DFT results

compound, symmetry, functional, result
tetragonal ScSe2Y, P4/mmm, r²SCAN+rVV10, "near-Fermi-level density of states (DOS, window half-width ≈ 0.2 eV) 0.559 states/eV per atom; mean Fermi velocity ⟨v_F⟩ 6.812 10⁵ m/s"
cubic NiRhZn2, Fm-3m, DFT (r2SCAN), "near-Fermi-level density of states (DOS, window half-width ≈ 0.2 eV) 0.347 states/eV per atom; mean Fermi velocity ⟨v_F⟩ 5.570 10⁵ m/s; free-carrier plasma energy averaged over all directions 5.435 eV; product of resistivity and electron mean free path, averaged over directions 12.21 10⁻¹⁶ Ω m²"
RuRh3, P4/mmm, SCAN+rVV10, "near-Fermi-level density of states (DOS, window half-width ≈ 0.2 eV) 1.162 states/eV per atom; mean Fermi velocity ⟨v_F⟩ 5.062 10⁵ m/s"
V2CuC, R-3m, hybrid DFT (HSE06), "near-Fermi-level density of states (DOS, window half-width ≈ 0.2 eV) 0.566 states/eV per atom; mean Fermi velocity ⟨v_F⟩ 3.830 10⁵ m/s"